| Crystal | Symmetry | Method | Remark | Mixing energy relative to KVCl₆ and KVBr₆ in the F-43m structure [meV/atom] |
|---|---|---|---|---|
| KVBrCl₅ | #44 | vdW-DF3-opt1 | doubtful: the cell and its end members may not have kept one structure | -2.590 |